amorphous InGaZnO4 cooled from the melt at 270 K/ps, Zn atom (bonded to 3 O; to 4 O without the defect; 1.87 Å from the defect) at an O vacancy (charge 0; the missing O was bonded to 1 Ga and 2 Zn; nearest metals Ga at 1.5 Å, Zn at 1.7 Å, Zn at 1.9 Å, Ga at 2.7 Å and Ga at 2.7 Å) by HSE06 on r2SCAN geometries (remark: such values missed their lab check; a learned potential made the glass; includes a lasting rearrangement of the glass) => ⁶⁷Zn NMR quadrupolar coupling parameter C_Q 27.7 MHz
amorphous In-Ga-Zn oxide (In:Ga:Zn = 1:1:2), Zn atom (neighbours O at 1.88, 1.91 and 2.00 Å; H at 1.80 Å; nearest metal In at 3.05 Å; 1.8 Å from the defect) at an O vacancy holding two H (charge +2; as one H on metal and a hydroxyl; the missing O was bonded to 1 In, 1 Ga and 2 Zn; nearest metals In at 2.0 Å, Zn at 2.2 Å, Zn at 2.4 Å, Ga at 2.6 Å and Zn at 3.5 Å) by LAK on r2SCAN geometries (remark: such values missed their lab check; a learned potential made the glass; includes a lasting rearrangement of the glass) => ⁶⁷Zn NMR quadrupolar coupling parameter C_Q -27.8 MHz, EFG asymmetry parameter η 0.28
amorphous mixed oxide of indium, gallium and zinc in the atomic proportions 1:1:4, Zn atom (bonded to 4 O; 3.88 Å from the defect) at interstitial H (charge -1; as a hydroxyl; nearest metals In at 2.4 Å, Zn at 2.5 Å, In at 2.6 Å, Zn at 2.6 Å and Ga at 3.5 Å) by r2SCAN (remark: such values missed their lab check; a learned potential made the glass; it may ionize in a larger cell; metals trap two of the electrons, and in HSE06 such forms are almost never as stable as charge +1) => ⁶⁷Zn NMR quadrupolar coupling parameter C_Q 16.9 MHz, EFG asymmetry parameter η 0.56
amorphous indium zinc oxide with an atomic In:Zn ratio of 1:3, Zn atom (bonded to 4 O at 1.93 to 2.08 Å), defect-free, quenched sample 1 by LAK on r2SCAN geometries (remark: such values missed their lab check; a learned potential made the glass) => ⁶⁷Zn NMR quadrupolar coupling parameter C_Q -20.6 MHz
amorphous In-Ga-Zn oxide (In:Ga:Zn = 1:3:6), Zn atom (bonded to 4 O; to 5 O without the defect; 3.99 Å from the defect) at interstitial H (charge -1; as a hydroxyl; nearest metals Ga at 2.3 Å, Zn at 2.4 Å, Zn at 2.7 Å, Zn at 2.8 Å and In at 3.0 Å) by HSE06 on r2SCAN geometries (remark: such values missed their lab check; a learned potential made the glass; metals trap two of the electrons, and in HSE06 such forms are almost never as stable as charge +1) => ⁶⁷Zn NMR quadrupolar coupling parameter C_Q -18.7 MHz